Simulation summary

amorphous phase of InGaZnO<sub>4</sub> (270 K/ps quench), In atom (bonded to 5 O; 3.04 Å from the defect) at an O vacancy (charge 0; the missing O was bonded to 2 In and 1 Ga; nearest metals Ga at 1.7 Å, In at 2.0 Å, In at 2.5 Å, Zn at 2.9 Å and In at 3.0 Å) / DFT (r2SCAN) (remark: not checked against measurements; a learned potential made the glass; with the core hole its sign may differ) / initial-state In 1s core-level shift (CLS) from the mean In binding energy in the defect-free film: 0.19 eV / initial-state In 1s core-level shift (CLS) from the same atom's binding energy in the pristine structure: 0.13 eV